Crystal	Case	Method	Remark	Initial-state In 1s binding-energy shift (relative to its element's mean in the defect-free film) [eV]	Initial-state In 1s binding-energy shift (relative to the same atom without the defect) [eV]
a-InGaZnO4 obtained at a quenching rate of 3 K ps⁻¹	In atom (bonded to 5 O; 3.78 Å from the defect) at an O vacancy (charge 0; the missing O was bonded to 2 Ga and 1 Zn; nearest metals Ga at 1.4 Å, Zn at 1.4 Å, Ga at 2.1 Å, Zn at 3.5 Å and Zn at 3.6 Å)	DFT-r2SCAN	not checked against measurements; a learned potential made the glass; with the core hole its sign may differ	-0.14	-0.02